Calculated properties

Q: What does r2SCAN meta-GGA give for titanium at the Σ5 (310)[001] symmetric tilt grain boundary in bcc molybdenum (one Mo atom replaced by solute per 0.78 nm² of GB, 1.2 Å from the boundary plane) (remark: this method missed its lab check)?
A: The E<sub>seg</sub> relative to a substitutional site in bulk Mo (negative if bound) is 0.13 eV.